Computed values

Compound	Space group	Method	Remark	Result
MoCrGaTe4	No. 11	r²SCAN+rVV10	the magnetic order is undecided	largest atomic moment 3.43 μB; magnetisation 0.21 T; size of the spin polarisation at Fermi level 30 %
RuPoBr6	No. 2	r²SCAN+rVV10	-	density 5.32 g/cm³; energy above competing phases 88 meV/atom; cohesive energy 2.62 eV/atom